Calculated properties

compound & system & method & remark & ΔE of fission into supported clusters of size 3 and 3 [eV] \\
\hline
tungsten cluster (n = 6) on a bare alpha-phase MoO$_{3}$(010) substrate & lowest form found, unreacted with the surface & r²SCAN+rVV10 & this method missed its lab check; may include a change of the surface itself; an atom lies within the surface; rests on an intact structure that is metastable against reacting with the surface & -1.14 \\